First-principles data

Formula  Space group  Theory  Bulk modulus [GPa]
cubic Ni-I boracite (Ni₃B₇O₁₃I)  -  r2SCAN+U  171
C₁₆H₃₀N₂O₄  C2, monoclinic  r2SCAN+rVV10  11
C1 F1 Mg1 O3 Rb1  P6̄2m, hexagonal  r²SCAN  71
Ir1 La4 Pt1 Se2  P2/m, monoclinic  r2SCAN+rVV10  74
Ti3IrS8  R-3m  r2SCAN+rVV10  39
Ga1 Pt1 Ti1  P6₃/mmc, hexagonal  r²SCAN  170
Au1 Pr1 Sb2  P4/nmm, tetragonal  r2SCAN+rVV10  78
ScPtSi2  Cmcm  r²SCAN  144
Ag3 S3 Y1  R3̄, rhombohedral  r²SCAN  72
SrPdTe  P63/mmc  r2SCAN+rVV10  62
Ni2 V1 Zn1  P4/mmm, tetragonal  r²SCAN  195
C12H24N3O12Tb  R3  r2SCAN+rVV10  20
MgHf4Co5  P4/mmm  r²SCAN  130
O5 Pr9 Sb5  P4/n, tetragonal  r2SCAN+rVV10  78
Sn4As2P  I-42m  r2SCAN+rVV10  41
Au1 Rh1 Zn2  P4/mmm, tetragonal  r²SCAN  169
BaOs₄Sb₁₂ skutterudite  -  r²SCAN  107
Sr3ScV2O9  P-3m1  r2SCAN+U  175
Fe7 Ge6 Y4  Im3̄m, cubic  r²SCAN  94
Ni1 Pd1 Zn1 Zr1  F4̄3m, cubic  r²SCAN  157
Pd5 Sb1 Zn1  P4/mmm, tetragonal  r²SCAN  152
B4 Ni1  R3̄m, rhombohedral  r²SCAN  257
Ge4 Li4 Pr3  Immm, orthorhombic  r²SCAN  60
In1 Mg5 Zn1  P4/mmm, tetragonal  r²SCAN  43